compound, space group, system, method, "g(EF), electronic density of states per atom at the Fermi level [states/(eV atom)]"
iridium (Ir), "Fm-3m, no. 225", "Si randomly substituted for Ir, 12.0 for every 100 atomic sites of the perfect crystal", LDA on PBEsol geometries, 0.83